Computed values

At the DFT-HSE06 level, AlAuO₅Y₂ (space group No. 187) shows a calculated band gap of 3.91 eV.
At the DFT-HSE06 level, GaInO₅Ti (space group No. 62) shows a calculated band gap of 4.11 eV.